CCSD(T)//ωB97X-D3(BJ) predicts that the gas-phase dissociation Hf(OMe)3 → Hf(OMe)2 + OCH3 (remark: not checked against measurements) has a BDE(0 K) of 4.81 eV.
r²SCAN-D4//ωB97X-D3(BJ) predicts that the gas-phase dissociation SiMe(OSiH3) → Si(OSiH3) + CH3 (remark: not checked against measurements) has a BDE(0 K) of 2.93 eV.